Computed values

the reaction Rh(CH2CHCHCH2)(Cp)* → Rh(CH2CHCCH2)(Cp)* + H* on Rh(111) precovered with 5.7 NH per nm², 1.57 nm² cell
functional: r2SCAN+rVV10//rev-vdW-DF2
remark: the same calculation in rev-vdW-DF2 missed its lab check on clean surfaces' barriers; an adsorbate's ring lies on the surface, and has nearly left its metal; an adsorbed state may be short-lived; the slab's lower magnetic state isn't used
reaction barrier measured from the adsorbed reactant: 1.23 eV

isolated Si adatom on C11b-phase WSi2(103) with Si/W termination, bulk-truncated surface
functional: DFT-r2SCAN
remark: not checked against measurements; this ideal face wouldn't be stable in equilibrium
Vineyard hopping prefactor ν, [010] direction: 0.67 THz
unstable-mode frequency at the saddle point, [010] hop (magnitude): 1.2 THz

polar orthorhombic (Pca21) Hf0.5Zr0.5O2 with Sc on 12.5% of the cation sites and compensating vacancies on 3.12% of the O sites, (111) film at +2% biaxial strain, one quasi-random Hf14Zr14Sc4O62 cell, lowest unconstrained path found for polarization reversal in 32 formula units
functional: DFT-r2SCAN
remark: not checked against measurements; the polar phase is strongly distorted
activation barrier for ferroelectric switching: 9.4 meV per formula unit

P-vacancy defect near the interface of a pseudomorphically strained In0.5Ga0.5As epilayer on InP(001), 5.2 Å into the InP from interface 1, at a site bonded to 4 In, Fermi level at the VBM of In0.5Ga0.5As, against black P
functional: DFT-HSE06
remark: one site in one model; not checked against measurements
formation energy (q = +3): 2.85 eV
formation energy (q = +2): 2.81 eV
formation energy (q = +1): 2.37 eV
formation energy (q = 0): 3.06 eV
formation energy (q = -1): 3.55 eV